First-principles data

With r²SCAN, we obtain for intermetallic NbRuCu₄ (space group F4̄3m) a formation energy from the elements of -0.03 eV/atom.

Calculations on Pd5GaSe (space group P4/mmm) with PET-MAD-S 1.6 (machine-learned potential) yield a formation energy from the elements of -0.41 eV/atom.